Computed values

rhombohedral MgAl$_{2}$TiO$_{6}$ [No. 146] / HSE06 hybrid DFT / unit-cell edge length a: 4.909 angstrom / lattice parameter c: 13.25 angstrom / density ρ: 4.001 g/cm³ / mean nearest-neighbour distance: 1.884 angstrom
tetragonal KMg$_{4}$SbBi$_{2}$ [No. 123], under uniaxial strain of +1.6% in the [001] direction / HSE06 hybrid DFT / unit-cell edge length a: 4.734 angstrom / lattice parameter c: 11.40 angstrom / density ρ: 4.395 g/cm³ / mean nearest-neighbour distance: 3.044 angstrom / d$_{min}$(K–first shell): 4.005 angstrom / longest K–neighbour distance in the first coordination sphere: 4.734 angstrom
In2Al5As4Sb3 [R3m] / r2SCAN meta-GGA / unit-cell edge length a: 4.245 angstrom / lattice parameter c: 73.04 angstrom / density ρ: 4.500 g/cm³ / mean nearest-neighbour distance: 2.542 angstrom
W2C [I4/mcm] / r2SCAN meta-GGA / unit-cell edge length a: 5.270 angstrom / lattice parameter c: 5.149 angstrom / density ρ: 17.63 g/cm³ / mean nearest-neighbour distance: 2.328 angstrom / mean nearest-neighbour (NN) distance of carbon for a coordination number of 10: 2.377 angstrom [experiment: W2C (hexagonal): density = 17.15 g/cm³ (X-ray)]
orthorhombic Pb$_{2}$SnS$_{3}$ [No. 71], +0.5% biaxial strain parallel to (010) / HSE06 hybrid DFT / unit-cell edge length a: 4.205 angstrom / length of lattice vector b: 5.915 angstrom / lattice parameter c: 12.62 angstrom / density ρ: 6.658 g/cm³ / mean nearest-neighbour distance: 2.945 angstrom / d$_{min}$(Pb–first shell): 2.958 angstrom
ZrSnO4 [I-4m2] / r2SCAN meta-GGA / unit-cell edge length a: 3.973 angstrom / lattice parameter c: 10.73 angstrom / density ρ: 5.369 g/cm³ / mean nearest-neighbour distance: 2.060 angstrom / d$_{min}$(Zr–first shell): 2.070 angstrom / longest Zr–neighbour distance in the first coordination sphere: 2.174 angstrom
monoclinic Ca$_{2}$In$_{3}$GaTe$_{8}$ [No. 6], +3.6% biaxial strain parallel to (010) / HSE06 hybrid DFT / unit-cell edge length a: 6.981 angstrom / length of lattice vector b: 11.40 angstrom / lattice parameter c: 7.063 angstrom / density ρ: 5.020 g/cm³ / mean nearest-neighbour distance: 2.839 angstrom / d$_{min}$(Ca–first shell): 3.336 angstrom
rhombohedral ordered Ga$_{0.5}$Al$_{0.5}$N [No. 166], P = 4 GPa / r2SCAN meta-GGA / unit-cell edge length a: 2.907 angstrom / lattice parameter c: 14.25 angstrom / density ρ: 5.956 g/cm³ / mean nearest-neighbour distance: 2.042 angstrom / d$_{min}$(Al–first shell): 2.027 angstrom / longest Al–neighbour distance in the first coordination sphere: 2.027 angstrom
AcSCl [F-43m], +1% biaxial strain in the (111) plane / r2SCAN meta-GGA / unit-cell edge length a: 7.080 angstrom / density ρ: 5.515 g/cm³ / mean nearest-neighbour distance: 3.039 angstrom / d$_{min}$(Cl–first shell): 3.047 angstrom / longest Cl–neighbour distance in the first coordination sphere: 3.072 angstrom / out-of-plane strain normal to (111): -1.145 %
trigonal In$_{3}$Ga$_{3}$S$_{3}$Te$_{2}$Se [No. 157] / r2SCAN+D3(BJ) / unit-cell edge length a: 6.764 angstrom / lattice parameter c: 8.317 angstrom / density ρ: 4.959 g/cm³ / mean nearest-neighbour distance: 2.543 angstrom
orthorhombic ordered Mg$_{0.5}$Zn$_{0.5}$O [No. 59] / r2SCAN meta-GGA / unit-cell edge length a: 3.003 angstrom / length of lattice vector b: 4.232 angstrom / lattice parameter c: 5.989 angstrom / density ρ: 5.310 g/cm³ / mean nearest-neighbour distance: 2.100 angstrom
trigonal CsTiO$_{6}$I [No. 149], -1% biaxial strain parallel to (0001) / r2SCAN meta-GGA / unit-cell edge length a: 5.133 angstrom / lattice parameter c: 6.819 angstrom / density ρ: 4.307 g/cm³ / mean nearest-neighbour distance: 2.023 angstrom / d$_{min}$(Ti–first shell): 1.964 angstrom / longest Ti–neighbour distance in the first coordination sphere: 1.964 angstrom